First-principles data

- amorphous Si₃N₄ with areal densities of 4.3 × 10¹⁴ NH₂/cm² and 4.3 × 10¹⁴ NH/cm², N atom (bonded to H and 2 C, and to Si of the surface; donating an H bond to N) of intact adsorbed HNMe2, surface coverage 0.86 nm⁻²: PBEsol ΔSCF on r2SCAN+rVV10 geometries (remark: not checked against measurements; one small patch, and a learned potential made the glass; the surface is metastable, as it has a lower form) core-level N 1s binding-energy shift (relative to N bonded to H and 2 C in gaseous HNMe2) -0.83 eV
- polar orthorhombic (Pca21) HfO₂ with Gd on 6.25% of the cation sites and compensating vacancies on 1.56% of the O sites, (001) film, in-plane biaxial strain +1%, a single quasi-random Hf₃₀Gd₂O₆₃ configuration: LDA (remark: not checked against measurements) a-axis lattice parameter 5.251 Å, lattice constant b 5.046 Å, lattice constant c 4.996 Å
- am-Ga₂O₃, O atom (bonded to 3 Ga at 1.84 to 1.90 Å) (the higher in coupling of 2 such), melt-quench model no. 1, without defects: r2SCAN with semicore states (remark: such values missed their lab check; a learned potential made the glass) ¹⁷O NMR quadrupolar coupling parameter C_Q 5.37 MHz
- gaseous MoCpBr, name: bromo(cyclopentadienyl)molybdenum: binary-encounter-Bethe (BEB) theory on Hartree-Fock orbitals with an ωB97M-V threshold (remark: not checked against measurements; Hartree-Fock's electronic state may differ from DFT's) peak value of the total electron ionisation cross-section Q_ion 19.7 Å², position of the maximum in the electron ionisation cross-section 70 eV
- bare Si(100), with buckled dimers (p(2×2)), Si atom (in C3H9Si; bonded to 3 C, and to Si of the surface) of reacted SiMe3(OH) (split into C3H9Si (on Si) and OH (on Si)), coverage 0.85 per nm²: r2SCAN on r2SCAN+rVV10 geometries (remark: other products may be lower) Q_Bader of Si (ground state) 2.39 e, final-state Bader charge of Si, including the core-hole charge 0.95 e, adsorbate Bader electron gain in the core-hole state (overstates charge transfer) 1.06
- a-In-Ga-Zn-O (In:Ga:Zn = 2:3:1) containing an O_i defect, charge -2, as an oxide ion, with O bonded to Ga at 1.88 Å, Ga at 1.94 Å, Ga at 1.98 Å, In at 2.54 Å: r²SCAN (remark: a learned potential made the glass) harmonic wavenumber of the highest localised defect vibration (host immobilised) 603 cm^-1, q_Bader of that O -1.33 e
- gaseous GaMe(iBu)⁻, singlet, anion of: isobutyl(methyl)gallium: ωB97X-D3(BJ) Hirshfeld partial charge on gallium -0.17 e, Hirshfeld charge of the methyl ligand -0.38 e, Hirshfeld charge on the isobutyl ligand -0.44 e
- BCl2 adsorbed on Cu(111): rev-vdW-DF2 (remark: this method missed its lab check) E_form (ref. HCl(g), BH₃(g), H₂(g)) -1.98 eV
- SiCl₂ on the (211) surface of rhodium: rev-vdW-DF2 (remark: this method missed its lab check; some starts fell apart, so it may be short-lived) Ead (negative = bound) -3.87 eV, E_form (ref. HCl(g), SiH₄(g), H₂(g)) -4.06 eV
- the gas-phase dissociative electron attachment e⁻ + SiCl3(O2CH) → SiCl3⁻ + O2CH: ωB97M-V//ωB97X-D3(BJ) (remark: not checked against measurements) 0 K thermochemical limit for the reaction 2.09 eV
- gas-phase reaction Si(CF3)4 → Si(CF3)3 + CF3: PBE0-D3(BJ) Si-C bond length to the leaving ligand in the reactant 1.935 Å, total Mayer-Wiberg bond order to the leaving ligand 0.83, relaxed force constant of the dissociating bond 251 N/m, net Bader charge on the leaving group in the reactant -0.69 e, vertical electronic dissociation energy (unrelaxed fragments) 341 kJ/mol
- rutile-phase TiO₂, (100) film strained 25% of the way to the lattice of SnO2, space group Pnn2, the ideal rutile cell's axes: r2SCAN+rVV10 (remark: not checked against measurements; functionals disagree on how polar it is; the cell is polar, so this may be a frozen ferroelectric's response; undoped rutile TiO2 comes out much too soft) ionic polarization calculated from formal charges 14.2 μC cm⁻²